Computed values

| crystal | functional | remark | dissociation energy D_0 [eV] |
|---|---|---|---|
| gas-phase reaction OsOCl3⁻ → OsOCl2⁻ + Cl | ωB97M-V//ωB97X-D3(BJ) | not checked against measurements | 3.50 |